r2SCAN+U+rVV10 predicts that trigonal O₆RuSi (space group P3̄, No. 147) has a formation energy per atom of -1.4 eV per atom.

DFT (r2SCAN) predicts that tetragonal Co₆GeSi (space group P4/mmm, No. 123) has a formation energy per atom of -0.1 eV per atom.

DFT (r2SCAN) gives Ta4CuC (space group P-3m1) a formation energy per atom of -0.1 eV per atom.

r2SCAN+rVV10 predicts that Ca3Mn4Bi4Te (space group R-3m) has a formation energy per atom of -0.7 eV per atom.

DFT (r2SCAN) gives trigonal FeNbTe₂ (space group P3m1, No. 156) a formation energy per atom of -0.3 eV per atom.

r2SCAN+rVV10 predicts that rhombohedral HfN₄Si₂ (space group R3̄, No. 148) has a formation energy per atom of -1.4 eV per atom.

DFT (r2SCAN) gives trigonal N₄Y₅ (space group P3̄m1, No. 164) a formation energy per atom of -1.7 eV per atom.

r2SCAN+rVV10 gives monoclinic CuLa₄OP₄ (space group Cm, No. 8) a formation energy per atom of -1.8 eV per atom.

DFT (r2SCAN) gives orthorhombic MgSe₃Zn₂ (space group Imm2, No. 44) a formation energy per atom of -1.0 eV per atom.

r2SCAN+rVV10 predicts that YPtAuZn (space group F-43m) has a formation energy per atom of -0.7 eV per atom.

DFT (r2SCAN) predicts that cubic B₆Fe₂₁W₂ (space group Fm3̄m, No. 225) has a formation energy per atom of -0.1 eV per atom.

r2SCAN+U+rVV10 gives triclinic MoO₇W₂ (space group P1, No. 1) a formation energy per atom of -2.1 eV per atom.